{"formula": "MnCu₄ZnAl₂", "sg": "P4/mmm", "case": "Mn_{Al}⁰ (next to 8 Cu and 4 Zn), 32-atom cell", "xc": "PBEsol+DMFT", "maximum dynamically screened moment of a d shell in the paramagnetic state [μB]": 3.296, "largest instantaneous d-electron local moment [μB]": 3.456}
{"formula": "(101̄0) Hf₂VN₃ surface", "sg": "P3̄m1", "case": "10.8 Å film", "xc": "PBEsol+DMFT", "maximum dynamically screened moment of a d shell in the paramagnetic state [μB]": 0.779, "largest instantaneous d-electron local moment [μB]": 1.930, "ratio of the quasiparticle effective mass to the band mass": 1.346}
{"formula": "CoNiCuAl₃", "sg": "P4mm", "case": "Fe_{Ni}, 1 in 4", "xc": "PBEsol+DMFT", "maximum dynamically screened moment of a d shell in the paramagnetic state [μB]": 0.696, "largest instantaneous d-electron local moment [μB]": 1.700}
{"formula": "SrLaFeSnO6", "sg": "Pc", "xc": "PBEsol+DMFT", "remark": "not the ground state", "maximum dynamically screened moment of a d shell in the paramagnetic state [μB]": 4.698, "largest instantaneous d-electron local moment [μB]": 4.726}
{"formula": "PdPt₂Al", "sg": "P4/mmm", "xc": "PBEsol+DMFT", "maximum dynamically screened moment of a d shell in the paramagnetic state [μB]": 0.057, "largest instantaneous d-electron local moment [μB]": 0.787, "ratio of the quasiparticle effective mass to the band mass": 1.030}
{"formula": "HfTiZr4Ga4", "sg": "P4/m", "xc": "PBEsol+DMFT", "maximum dynamically screened moment of a d shell in the paramagnetic state [μB]": 0.755, "largest instantaneous d-electron local moment [μB]": 1.737, "ratio of the quasiparticle effective mass to the band mass": 1.236}
{"formula": "PbRu2ZrO6", "sg": "R3", "xc": "PBEsol+DMFT", "maximum dynamically screened moment of a d shell in the paramagnetic state [μB]": 0.745, "largest instantaneous d-electron local moment [μB]": 1.426}
{"formula": "SrCr₂As₂", "sg": "I4/mmm", "case": "Va_{Sr}⁰, 25-atom cell", "xc": "PBEsol+DMFT", "remark": "not the ground state", "maximum dynamically screened moment of a d shell in the paramagnetic state [μB]": 3.122, "largest instantaneous d-electron local moment [μB]": 3.486}
{"formula": "(100) TiNbO₄ surface", "sg": "Pmma", "case": "5.8 Å film", "xc": "PBEsol+DMFT", "maximum dynamically screened moment of a d shell in the paramagnetic state [μB]": 0.093, "largest instantaneous d-electron local moment [μB]": 1.171, "ratio of the quasiparticle effective mass to the band mass": 1.023}
{"formula": "Mg₂MnAu₉", "sg": "P4/mmm", "case": "Nᵢ⁰, 24-atom cell", "xc": "PBEsol+DMFT", "maximum dynamically screened moment of a d shell in the paramagnetic state [μB]": 3.917, "largest instantaneous d-electron local moment [μB]": 3.981}
{"formula": "B2 ScCo", "case": "Ir_{Co}, 1 in 16", "xc": "PBEsol+DMFT", "maximum dynamically screened moment of a d shell in the paramagnetic state [μB]": 0.215, "largest instantaneous d-electron local moment [μB]": 1.386}
{"formula": "HfNb₂VN₄", "sg": "P3m1", "case": "Va_{Nb}⁰ (site 1 of 2), 32-atom cell", "xc": "PBEsol+DMFT", "maximum dynamically screened moment of a d shell in the paramagnetic state [μB]": 0.212, "largest instantaneous d-electron local moment [μB]": 1.729}
{"formula": "CuAsO₄", "sg": "I4̄", "case": "Hᵢ⁰, 24-atom cell", "xc": "PBEsol+DMFT", "maximum dynamically screened moment of a d shell in the paramagnetic state [μB]": 0.808, "largest instantaneous d-electron local moment [μB]": 0.916}
{"formula": "(100) ZrMnGe₂ surface", "sg": "P4/nmm", "case": "11.2 Å film", "xc": "PBEsol+DMFT", "maximum dynamically screened moment of a d shell in the paramagnetic state [μB]": 3.466, "largest instantaneous d-electron local moment [μB]": 3.631}
{"formula": "Fe₂SSe", "sg": "P4mm", "case": "Va_{Se}⁰, 32-atom cell", "xc": "PBEsol+DMFT", "maximum dynamically screened moment of a d shell in the paramagnetic state [μB]": 1.773, "largest instantaneous d-electron local moment [μB]": 2.370}
{"formula": "D022 VPt3", "sg": "I4/mmm", "xc": "PBEsol+DMFT", "maximum dynamically screened moment of a d shell in the paramagnetic state [μB]": 0.606, "largest instantaneous d-electron local moment [μB]": 1.951, "ratio of the quasiparticle effective mass to the band mass": 1.369}
{"formula": "(101̄0) V₂ZnN surface", "sg": "P6₃/mmc", "case": "7.4 Å film", "xc": "PBEsol+DMFT", "maximum dynamically screened moment of a d shell in the paramagnetic state [μB]": 0.726, "largest instantaneous d-electron local moment [μB]": 2.062, "ratio of the quasiparticle effective mass to the band mass": 1.518}
{"formula": "Sr6NbO8", "sg": "I4/mmm", "xc": "PBEsol+DMFT", "maximum dynamically screened moment of a d shell in the paramagnetic state [μB]": 0.859, "largest instantaneous d-electron local moment [μB]": 1.469}
{"formula": "Ca2RuH6", "sg": "Fm-3m", "case": "(111) surface, 4.1 Å film", "xc": "PBEsol+DMFT", "maximum dynamically screened moment of a d shell in the paramagnetic state [μB]": 0.000, "largest instantaneous d-electron local moment [μB]": 1.188}
{"formula": "Co₄N", "sg": "Pm3̄m", "case": "Zn_{Co} (12-fold site), 1 in 32", "xc": "PBEsol+DMFT", "maximum dynamically screened moment of a d shell in the paramagnetic state [μB]": 1.742, "largest instantaneous d-electron local moment [μB]": 1.919}
{"formula": "(110) VAlO₃ surface", "sg": "P2₁/m", "case": "10.4 Å film", "xc": "PBEsol+DMFT", "remark": "not the ground state", "maximum dynamically screened moment of a d shell in the paramagnetic state [μB]": 1.973, "largest instantaneous d-electron local moment [μB]": 2.160}
{"formula": "B2 NiMn", "xc": "PBEsol+DMFT", "maximum dynamically screened moment of a d shell in the paramagnetic state [μB]": 3.538, "largest instantaneous d-electron local moment [μB]": 3.689}
{"formula": "CrIr", "sg": "P4/mmm", "xc": "PBEsol+DMFT", "maximum dynamically screened moment of a d shell in the paramagnetic state [μB]": 0.513, "largest instantaneous d-electron local moment [μB]": 2.105, "ratio of the quasiparticle effective mass to the band mass": 1.441}
{"formula": "WZ GaAs", "case": "Mo_{Ga}, 1 in 18", "xc": "PBEsol+DMFT", "maximum dynamically screened moment of a d shell in the paramagnetic state [μB]": 1.065, "largest instantaneous d-electron local moment [μB]": 1.915}
{"formula": "MnNi₄Ge", "sg": "C2/m", "xc": "PBEsol+DMFT", "maximum dynamically screened moment of a d shell in the paramagnetic state [μB]": 3.215, "largest instantaneous d-electron local moment [μB]": 3.443}
{"formula": "Sc₃FeGa₃Sn₂", "sg": "P6̄2m", "xc": "PBEsol+DMFT", "maximum dynamically screened moment of a d shell in the paramagnetic state [μB]": 0.279, "largest instantaneous d-electron local moment [μB]": 1.747, "ratio of the quasiparticle effective mass to the band mass": 1.115}
{"formula": "MnGaSn", "case": "film with its surfaces parallel to the (001) planes, about 12 Å thick, with Ge for the outermost Sn", "xc": "PBEsol+DMFT", "maximum dynamically screened moment of a d shell in the paramagnetic state [μB]": 2.617, "largest instantaneous d-electron local moment [μB]": 3.020}
{"formula": "fluorite-type PtAl₂", "sg": "Fm3̄m", "case": "vanadium atom occupying a platinum lattice site, 1 in 8", "xc": "PBEsol+DMFT", "maximum dynamically screened moment of a d shell in the paramagnetic state [μB]": 3.107, "largest instantaneous d-electron local moment [μB]": 3.364}
{"formula": "CrPt₂Al₄", "sg": "C2/m", "case": "Si_{Al} (11-fold site), 1 in 24", "xc": "PBEsol+DMFT", "maximum dynamically screened moment of a d shell in the paramagnetic state [μB]": 3.011, "largest instantaneous d-electron local moment [μB]": 3.323}
{"formula": "MnCu₂Ga", "sg": "Fm3̄m", "xc": "PBEsol+DMFT", "maximum dynamically screened moment of a d shell in the paramagnetic state [μB]": 3.353, "largest instantaneous d-electron local moment [μB]": 3.522}
{"formula": "Tl₂CdMnF₆", "sg": "Fm3̄m", "case": "Mn_{Tl}⁰, 30-atom cell", "xc": "PBEsol+DMFT", "maximum dynamically screened moment of a d shell in the paramagnetic state [μB]": 4.931, "largest instantaneous d-electron local moment [μB]": 4.938}
{"formula": "Ag₂Cr₃TaS₈", "sg": "P2/m", "case": "Hᵢ⁰, 28-atom cell", "xc": "PBEsol+DMFT", "remark": "not the ground state", "maximum dynamically screened moment of a d shell in the paramagnetic state [μB]": 3.094, "largest instantaneous d-electron local moment [μB]": 3.321}